Simulation summary

crystal, system, functional, remark, "adsorption energy for molecular (undissociated) adsorption, negative if favorable [eV]"
OH-terminated amorphous SiO2 (4.1 OH nm⁻²), "butanal adsorbed, 1.45 nm² of surface per supercell", optB88-vdW//r2SCAN+rVV10, not checked against measurements; one patch of a glass that a learned potential made; the slab has a lower form, -1.36